Computed values

At the r2SCAN level, monoclinic Gd₂SCl₄ [C2/c, monoclinic] shows a mean Bader charge on gadolinium atoms of 2.08 e, a mean Bader charge on sulfur atoms of -1.22 e and a mean Bader charge on chlorine atoms of -0.73 e.

At the r2SCAN level, rhombohedral Mn₄PaSnS₈ [R3m, rhombohedral] shows a volume of 22 Å^3/atom.